Calculated properties

compound & symmetry & system & theory & remark & formation energy from the elements [eV/atom] & measured \\
\hline
Hf$_{2}$Sn$_{2}$SeS$_{7}$ & P1, #1 & - & DFT (PBEsol) & - & -0.87 & - \\
CsMgCl3 & R-3m & - & DFT (r2SCAN) & - & -2.26 & - \\
Sr$_{2}$HfZrO$_{6}$ & I4/m, #87 & - & MACE-MPA-0+D3(BJ) (machine-learned potential) & - & -3.56 & - \\
Al$_{5}$InSbAs$_{4}$P & Cm, #8 & - & SevenNet-0 (machine-learned potential) & - & -0.41 & - \\
TiW$_{3}$ & Fm$\bar{3}$m, #225 & - & DFT (PBEsol) & - & -0.08 & - \\
RuNiGeSi & P2$_{1}$, #4 & - & PET-OMat-S (machine-learned potential) & - & -0.39 & - \\
Sc$_{2}$GaAlN$_{4}$ & I$\bar{4}$, #82 & - & DFT (PBEsol) & - & -1.32 & - \\
Ga$_{2}$Al$_{2}$Se$_{3}$S$_{3}$ & Cm, #8 & - & DFT (PBEsol) & - & -0.73 & - \\
TiTa$_{3}$NbC$_{5}$ & R3m, #160 & - & DFT (PBEsol) & - & -0.74 & - \\
InSn3 & Fm-3m & - & DFT (PBE) & doubtful: the k-mesh, or the interpolation on it, may be too coarse & 0.07 & - \\
WMoSeTe$_{2}$S & P3m1, #156 & - & r²SCAN+rVV10 & - & -0.47 & - \\
SnPbCr2O8 & Immm & - & DFT (LDA) & doubtful: it includes the strain energy of another functional's geometry & -1.80 & - \\
BaMg$_{2}$PbSb & Pmm2, #25 & - & vdW-DF-C09 & doubtful: it includes the strain energy of another functional's geometry & -0.56 & - \\
Hf$_{4}$PtS$_{8}$Te$_{2}$ & - & 2D slab & r²SCAN+rVV10 & - & -1.31 & - \\
α-NiS & P63/mmc & - & DFT (PBE) & doubtful: it includes the strain energy of another functional's geometry & -0.32 & formation enthalpy = -92.8 kJ/mol (NiAs type, 298 K) \\
Y$_{2}$TaNbO$_{8}$ & C2, #5 & - & r²SCAN+D3(BJ)-ATM & - & -3.54 & - \\
InGa2As2Sb & P3m1 & - & DFT (PBE) & - & -0.18 & - \\
In2Ga4P5As & Pm & - & PW91 & doubtful: it includes the strain energy of another functional's geometry & -0.32 & - \\
Al$_{2}$Ga$_{2}$AsPSb$_{2}$ & Pm, #6 & - & DFT (PBE) & - & -0.25 & - \\
Cu$_{3}$TaSe$_{4}$ & P$\bar{4}$3m, #215 & - & DFT (PBE) & doubtful: it includes the strain energy of another functional's geometry & -0.50 & - \\
In$_{6}$Al$_{2}$As$_{5}$PSb$_{2}$ & Imm2, #44 & - & DFT (LDA) & - & -0.23 & - \\
MgIn$_{2}$TiN$_{4}$ & P$\bar{6}$m2, #187 & - & PET-OMAD-S (machine-learned potential) & - & -0.49 & - \\
ordered Ga$_{0.8}$Al$_{0.2}$P & Imm2, #44 & - & PET-OMat-S (machine-learned potential) & - & -0.46 & - \\
Bi2Sb4Se9 & - & sheet & DFT (r2SCAN) & - & -0.30 & - \\
LaAuAl3 & I4mm & - & DFT (r2SCAN) & doubtful: it includes the strain energy of another functional's geometry & -0.73 & - \\
Sb4S3Se3 & Pmn21 & sheet, 1 layer & PBE+D3(BJ) & - & -0.19 & - \\
orthorhombic perovskite MgGeO$_{3}$ & - & - & PBEsol+D3(BJ) & doubtful: it includes the strain energy of another functional's geometry & -2.18 & MgGeO3 (phase not stated): formation enthalpy = -1208.3 kJ/mol (298 K) \\
ScTaO4 & Cmc21 & - & rSCAN & doubtful: it includes the strain energy of another functional's geometry & -3.35 & - \\
2H-SnS$_{2}$ & P$\bar{3}$m1, #164 & - & r²SCAN+D3(BJ) & doubtful: it includes the strain energy of another functional's geometry & -0.58 & formation enthalpy = -154 kJ/mol (298 K) \\
LiInTe$_{2}$ & I4/mcm, #140 & - & DFT (PBE) & doubtful: it includes the strain energy of another functional's geometry & -0.47 & - \\
LaSi$_{2}$TaO$_{8}$ & I$\bar{4}$m2, #119 & - & SevenNet-l3i5 (machine-learned potential) & - & -2.84 & - \\
ordered Mg$_{0.2}$Hg$_{0.8}$S & R3m, #160 & - & DFT (PBE) & - & -0.38 & - \\